adsorbate-free (-111) face of monoclinic-phase HfO2, gain peak (mostly the rock of CH3 bonded to N; the 2nd highest in wavenumber of 3 such) in the infrared difference spectrum (after less before, reacting groups only, field normal to the surface, 20 cm-1 line width) of the step SiMe3(NMe2) → SiMe3* + NMe2*, cell area 1.3 nm²; r²SCAN+rVV10 (remark: such values missed their lab check in r2SCAN+rVV10; the product may have lower forms); vibrational frequency in the harmonic approximation: 1120 cm^-1
aqueous cleavage of the Si-N bond of Si(SiH3)(NH2)2-NHSiH3 (a cluster model of silicon-rich nitride) by acid hydrolysis with H3O⁺, 3 additional explicit water molecules, 1 M etchant, associative mechanism; r²SCAN-D4/SMD//B3LYP-D4 (remark: this method missed its lab check); reactant-complex free energy at 25 °C, referenced to the free reactants: -15.0 kJ mol⁻¹; first transition-state free energy referenced to the reactants at infinite separation (silicon–oxygen bond formation, 25 °C): 1.3 kJ mol⁻¹; ΔG of the first intermediate (adduct) vs. separated reactants at 25 °C: -18.8 kJ mol⁻¹; ΔG of the second intermediate vs. separated reactants (adduct, 25 °C): -6.0 kJ mol⁻¹; free energy of adduct intermediate IM3 with respect to the isolated reactants at 25 °C: -46.0 kJ mol⁻¹; relative Gibbs energy of the post-reaction complex (25 °C, separated reactants as zero): -100.6 kJ mol⁻¹
amorphous SiO2 surface with an OH density of 4.1 nm⁻², reaction [C4H10O2Si]H* + RuO4 → [C4H10O2Si]ORuO2(OH)* at a full inhibitor layer of butyltrihydroxysilane (bound by Si(nBu)(OH)3 + H* → SiC4H11O2* + H2O; 2.8 per nm²), less one molecule per cell,, supercell area 1.45 nm², p_gas = 10 Pa; transition-state theory on rev-vdW-DF2//r²SCAN+rVV10 (remark: not checked against measurements; an unconfirmed saddle; one patch of a glass that a learned potential made; the slab has a lower form; with estimated vibrations); common logarithm of the net per-site reaction rate in s⁻¹ at 150 °C, competition from other reactions ignored: -6.4; common logarithm of the net per-site reaction rate in s⁻¹ at 250 °C, competition from other reactions ignored: -5.2; common logarithm of the net per-site reaction rate in s⁻¹ at 350 °C, competition from other reactions ignored: -4.4
bare (100) face of Ge with tilted dimers in p(2×2) periodicity, recoil ejection of Ge from the surface, kick along the outward normal to the Ge atom, which has 4 Ge-Ge bonds to the surface and lies 1.62 Å below the highest atom, 1.28 nm² cell at 0 K, one trajectory after a recoil of 9.06 eV; r²SCAN molecular dynamics; pull-back force on Ge at 102.8 fs: 1.45 eV/Å; pull-back force on Ge at 125.41 fs: 1.26 eV/Å; pull-back force on Ge at 152.13 fs: 0.92 eV/Å; pull-back force on Ge at 189.4 fs: 0.56 eV/Å; pull-back force on Ge at 237.26 fs: 0.29 eV/Å
non-crystalline In–Ga–Zn oxide with [In]:[Ga]:[Zn] = 2:1:2, O atom (bonded to 1 Ga and 3 Zn; 2.84 Å from the defect) at an O vacancy (charge +2; the missing O was bonded to 2 In and 1 Zn; nearest metals In at 2.3 Å, In at 2.4 Å, Zn at 2.8 Å, In at 2.8 Å and In at 3.1 Å); r2SCAN meta-GGA (remark: not checked against measurements; a learned potential made the glass; without the cell's charged background, about 0.2 eV higher per unit of positive charge; with the core hole its sign may differ); initial-state contribution to the O 1s binding energy shift from the average over O atoms in the defect-free film: 0.32 eV; defect-induced initial-state shift in the O 1s binding energy of the same atom: 0.15 eV
amorphous InGaZnO4 (cooled at 3 K/ps), Zn atom (bonded to 4 O; 2.90 Å from the defect) at an O vacancy holding two H (charge +2; as one H on metal and a hydroxyl; the missing O was bonded to 1 In, 1 Ga and 1 Zn; nearest metals In at 2.0 Å, Ga at 2.0 Å, Zn at 2.5 Å, Zn at 2.9 Å and Ga at 2.9 Å); HSE06 on r²SCAN geometries (remark: such values missed their lab check; a learned potential made the glass); QCC C_Q for Zn-67: 25.7 MHz
amorphous In-Ga oxide (In:Ga = 1:5), O atom (bonded to 4 Ga; to 3 Ga without the defect; 3.11 Å from the defect) at an O vacancy holding one H (charge -1; as H on metal; the missing O was bonded to 3 Ga; nearest metals Ga at 2.1 Å, Ga at 2.2 Å, Ga at 2.3 Å, Ga at 3.1 Å and Ga at 3.7 Å); r2SCAN meta-GGA (remark: such values missed their lab check; a learned potential made the glass; metals trap two of the electrons, and in HSE06 such forms are almost never as stable as charge +1; includes a lasting rearrangement of the glass); electric quadrupole coupling constant C_Q of the O-17 nucleus: 2.80 MHz; quadrupolar asymmetry: 0.82
aqueous cleavage of the Si-O bond of Si(OH)2(O⁻)-OSiH3 (a cluster model of SiO2 in an alkali) by acid hydrolysis with H3O⁺, with 3 extra explicit water molecules and 1 M etchant, via an associative route other than the lowest route identified; LC-ωPBE-D3(BJ)/SMD//B3LYP-D4 (remark: this method missed its lab check); maximum Gibbs energy rise from the reactants or any minimum to a later transition state at 25 °C: 73.0 kJ mol⁻¹